Computed values

| crystal | symmetry | case | theory | result |
|---|---|---|---|---|
| AlBN<sub>2</sub> | P3m1 | (0001) in-plane biaxial strain of +1% | PBEsol | volume per atom 8.3 Å^3/atom |
| tin silicide (SnSi<sub>5</sub>) | P2<sub>1</sub>/m | (001) in-plane biaxial strain of -1% | PET-MAD-S 1.6 (machine-learned potential) | strain energy E<sub>s</sub> 2.301 meV atom⁻¹; avg. in-plane stress (+ = tension) -1.660 GPa |